First-principles data

CaRh2In9 in #191 was studied in r2SCAN, where its volume equals 23.8 Å³/atom.
La2Ir4SnSi3 in #115 was studied in r2SCAN, where its volume equals 18.6 Å³/atom.
C13H18N2O2S in #2 was studied in r²SCAN+rVV10, where its volume equals 8.6 Å³/atom.
Sr5Ge2Sb2 in #64 was studied in r²SCAN+rVV10, where its volume equals 33.8 Å³/atom.
La3Mg2Ni4 in #12 was studied in r2SCAN, where its volume equals 21.2 Å³/atom.
Within r2SCAN, V2Pd9Al in #123 is found to have a volume of 14.5 Å³/atom.
Within r²SCAN+rVV10, RbNiThS3 in #63 is found to have a volume of 25.4 Å³/atom.
Ag2Au3Ge in #11 was studied in r2SCAN, where its volume equals 17.6 Å³/atom.
Rb2Au2SnS4 in #2 was studied in r²SCAN+rVV10, where its volume equals 28.2 Å³/atom.
Within r2SCAN, ScIr6Ga5 in #65 is found to have a volume of 14.2 Å³/atom.
Within r²SCAN+rVV10, Ba3O2At2 in #12 is found to have a volume of 33.5 Å³/atom.
Pd4Cu3Zn2 in #164 was studied in r2SCAN, where its volume equals 13.4 Å³/atom.